First-principles data

r2SCAN on HSE06 geometries predicts that Au on Ga's site in zinc-blende GaAs in F-43m (charge 0, spin 1, about C3v symmetry, nucleus: As with 4 Ga at 2.45 Å, 6.26 Å from the atom with the most spin, mean of 3 alike) (remark: the ground state is unsure; sensitive to the k-mesh; the isotropic part lacks core polarization; in a test radical the isotropic part was over 25% off the all-electron value) has a ⁷⁵As isotropic hyperfine coupling constant a_iso of 7.43 MHz and an axial hyperfine interaction parameter b for ⁷⁵As (where A∥ = a + 2b) of 4.36 MHz. rev-vdW-DF2//r2SCAN+rVV10 predicts that GaEt3 adsorbed on hydroxylated monoclinic HfO2(001), with 7.6 bridging OH per nm² (coverage 0.95 per nm², intact) (remark: not checked against measurements) has an adsorbate binding energy E_b (more negative = stronger binding) of -1.06 eV. r2SCAN+rVV10 predicts that the band of the O-H stretch of weakly hydrogen-bonded OH bonded to Si (the lower in wavenumber of 2 such; one mode per cell) at the reacting site after the step La-O-H* + HfCl4 → La-O-HfCl3* + HCl (earlier: LaCp3 binds at O-H and loses Cp as CpH, then H2O replaces the grafted group's Cp with OH, releasing CpH (twice)) on α-cristobalite SiO2(101) with a single-silanol density of 4.9 nm⁻² (1.6 nm² cell) (remark: the product may have lower forms) has a mean bond length ⟨r⟩ of the stretching bonds of 0.968 Å, an axial component of the bond's Cartesian interatomic force constant of 46.4 eV/Å² and a hydrogen-bonding distance r(H···Cl) of 2.36 Å. optB86b-vdW on r2SCAN geometries predicts that Re impurity in VN in No. 187 (rich limits set by the pure elements or spontaneous vacancies, ignoring other compounds) (remark: the same calculation in r2SCAN missed its lab check) has an equilibrium E_a for V-vacancy-assisted diffusion from the ground-state site, V-rich of 7.17 eV and an activation energy for V-vacancy-mediated diffusion at equilibrium under N-rich conditions, referenced to the most stable site of 4.44 eV.